## (010) monoclinic NbVO₅ surface [Cm, monoclinic], 9.2 Å thick film
HSE03 results
calculated band gap: 2.87 eV

## (100) orthorhombic Ni₂GaAs surface [Pmn2₁, orthorhombic], 5.2 Å thick film
PBEsol results
remark: doubtful: it includes the strain energy of another functional's geometry
surface formation energy: 1.52 J/m^2